[r2SCAN meta-GGA] Li₅Ni₂Fe₅O₁₂ [C2]: density = 4.86 g cm⁻³, cohesive energy per atom = 4.87 eV atom⁻¹
[r2SCAN meta-GGA] Ruddlesden-Popper Ba₂ZrO₄ [I4/mmm]: density = 6.02 g cm⁻³, ΔE vs. competing phases = -9 meV per atom, cohesive energy per atom = 6.40 eV atom⁻¹
[r2SCAN+U] Ba2MgFe2B2P4O18 [P1]: density = 3.99 g cm⁻³, ΔE vs. competing phases = 10 meV per atom
[r2SCAN meta-GGA] BaCeAu₄Ge₄ [P4/mmm]: density = 10.37 g cm⁻³, ΔE vs. competing phases = 17 meV per atom, cohesive energy per atom = 4.07 eV atom⁻¹, total DOS at the Fermi energy = 0.34 per eV per atom
[r2SCAN+rVV10] ScNbN₂ [P6₃/mmc]: density = 6.41 g cm⁻³, ΔE vs. competing phases = -111 meV per atom, cohesive energy per atom = 7.10 eV atom⁻¹
[r2SCAN meta-GGA] La₆CoIn₂ [C2/m]: density = 6.51 g cm⁻³, ΔE vs. competing phases = 15 meV per atom, cohesive energy per atom = 4.04 eV atom⁻¹, total DOS at the Fermi energy = 0.92 per eV per atom
[r2SCAN meta-GGA] stannite Cu2CdSiTe4 [I-42m]: density = 5.77 g cm⁻³, ΔE vs. competing phases = 10 meV per atom, cohesive energy per atom = 3.06 eV atom⁻¹; vs experiment: density = 5.8811 g/cm³ (tetragonal, calculated from X-ray cell)
[r2SCAN meta-GGA] Sr₃Y₂O₆ [I4/mmm]: density = 4.74 g cm⁻³, ΔE vs. competing phases = 179 meV per atom, cohesive energy per atom = 6.00 eV atom⁻¹
[r2SCAN meta-GGA] CaRuO₄ [Pbcn]: density = 4.32 g cm⁻³, ΔE vs. competing phases = 3 meV per atom, cohesive energy per atom = 5.11 eV atom⁻¹
[r2SCAN meta-GGA] Fe₃Rh₄Al [P4/mmm]: density = 9.44 g cm⁻³, ΔE vs. competing phases = 3 meV per atom, cohesive energy per atom = 5.39 eV atom⁻¹, total DOS at the Fermi energy = 0.64 per eV per atom
[r2SCAN meta-GGA] Ti₄N [Cmmm]: density = 4.68 g cm⁻³, ΔE vs. competing phases = 32 meV per atom, cohesive energy per atom = 5.55 eV atom⁻¹, total DOS at the Fermi energy = 0.51 per eV per atom
[r2SCAN+rVV10] ordered Cd₀.₅Zn₀.₅Te₀.₂₅Se₀.₇₅ [C2]: density = 5.62 g cm⁻³, ΔE vs. competing phases = 25 meV per atom, cohesive energy per atom = 2.78 eV atom⁻¹